DFT results

## Zn5S2Se2Te (Imm2, orthorhombic)
AM05 results
remark: doubtful: it includes the strain energy of another functional's geometry
formation enthalpy: -0.62 eV per atom